Si₁₆BC₁₄N (space group P4̄2m, tetragonal) by r2SCAN meta-GGA => cell volume per atom 10.4 Å3/atom
K₂SnTeO₆ (space group R3, rhombohedral) by HSE06 hybrid DFT => cell volume per atom 15.5 Å3/atom
HgW₂Re₄Se₈ (space group P1̄, triclinic) by HSE06 hybrid DFT => cell volume per atom 21.5 Å3/atom
ZnIn4ON4 (space group R3m) by r2SCAN+rVV10 => cell volume per atom 14.8 Å3/atom
ordered Cs₀.₅K₀.₅I (space group R3̄m, rhombohedral) by r2SCAN+rVV10 => cell volume per atom 49.3 Å3/atom
La₄Ir₂Sn₃Ge₂ (space group C2/m, monoclinic) by r2SCAN meta-GGA => cell volume per atom 25.7 Å3/atom
Mn₃PtO₆ (space group Cmmm, orthorhombic) by r2SCAN+U => cell volume per atom 10.6 Å3/atom
TmYO2Cl2 (space group P3m1) by r2SCAN+D4 => cell volume per atom 18.9 Å3/atom